Calculated properties

Compound  Space group  Functional  Compression modulus [GPa]
tetragonal HfRh2Cu intermetallic  No. 123  MACE-MPA-0 (machine-learned potential)  210
trigonal rubidium lutetium scandium sulfide Rb2LuScS4  No. 164  GGA-PBEsol  50
cubic tin lead telluride SnPb3Te4  No. 221  GGA-PBEsol  46
tetragonal Mg2TiAl intermetallic  No. 123  GGA-PBEsol  72
orthorhombic Ta3W5 intermetallic  No. 65  GGA-PBEsol  279
tetragonal Ti4WPd3 intermetallic  No. 123  GGA-PBEsol  179
Ag2CuIn  Imm2  GGA-PBEsol  112
Nb2Cr3Co  R-3m  MACE-MPA-0 (machine-learned potential)  192